First-principles data

Q: What does r2SCAN+U give for V4SiCO8 in P-1?
A: The cell volume per atom is 11.5 Å³/atom.

Task: estimate the r2SCAN+rVV10 result for MnSi2 in Fddd.
Answer: calculated density 5.32 g/cm³, cohesion energy 4.52 eV per atom and total DOS at the Fermi energy 0.142 per eV per atom
In experiments on MnSi2 (tetragonal), the density is 5.24 g/cm³.